Computed values

Q: What does PBE0-D3(BJ)/SMD//B3LYP-D4 give for H<sub>3</sub>O⁺-assisted cleavage of the Al–N bond by HF in water for the Al(NH<sub>2</sub>)<sub>2</sub>(NH<sub>3</sub>)-NHAl(NH<sub>2</sub>)<sub>2</sub>(NH<sub>3</sub>) cluster model of AlN (route starting with metal binding of the new group, in 1 M pre-associated etchant with 3 extra explicit solvent waters) (remark: this method missed its lab check; the metal has fewer neighbors than in many solids, so may react far more easily than its film; the metal may hold too few waters; ωB97M-V's barriers on metals are below measured ones; forms with a further bridge, which can be much lower, were left out)?
A: The largest free energy barrier at 25 °C measured from the reactants or any preceding minimum is 70.5 kJ mol⁻¹ and the log10 of the per-bond transition state theory rate in s⁻¹ at 25 °C with 1 M preformed etchant complex is 0.5.

Q: What does rev-vdW-DF2 give for H occupying an interstitial site under the Ni-terminated (100) surface of delta-Ni<sub>2</sub>Si (axes b < a < c, weakest-bound atom of a 9.6 H atoms/nm² adlayer (5 per cell), rest left on the surface, most stable site within 2.15 Å below the surface)?
A: The H height above the topmost atoms of the clean surface is -1.54 Å, the distance between H and the closest Ni atom is 1.67 Å, the distance between H and the closest Si atom is 1.94 Å, the shortest distance from this hydrogen atom to another hydrogen atom of the layer is 2.50 Å and the q<sub>Bader</sub>(H) is -0.20 e.

Task: estimate the PBEsol result for elemental iron (Fe) in Im-3m, no. 229 ((112)[11-1] shear loading, all other σ<sub>ij</sub> = 0) (remark: past the first instability in PBEsol).
Answer: strain energy at 24.5% shear strain 155.2 meV/atom, strain energy at 28% shear strain 193.6 meV/atom, strain energy at 31.5% shear strain 234.4 meV/atom, strain energy at 35% shear strain 276.9 meV/atom and strain energy at 38.5% shear strain 318.9 meV/atom

Q: What does r2SCAN+rVV10//rev-vdW-DF2 give for the reaction Si3H8* → SiH3SiH2* + SiH3* on Si-terminated IrSi(011) (axes b < a < c) precovered with 2.5 CH2CHCH2 per nm² (1.57 nm² surface supercell) (remark: the same calculation in rev-vdW-DF2 missed its lab check on clean surfaces' barriers; it may split as it lands; the layer rearranges into a higher form than its reference, and a lower one may exist; the path may rise further; only an estimate, as no saddle converged; further bonds break past the saddle)?
A: The forward activation barrier from the adsorbed reactant is 0.73 eV.